Calculated properties

Cs2Rb2OIBr (space group No. 107)
functional: r²SCAN+D3(BJ)-ATM
relative permittivity εr (electronic contribution, averaged over directions): 2.769
mean long-wavelength refractive index: 1.664

Ni3Si (trinickel silicide) (space group No. 139)
functional: r²SCAN-L
E_f: -0.35 eV per atom
observed: Ni3Si (β', cubic, Pm-3m): formation enthalpy = -35.5 kcal/mol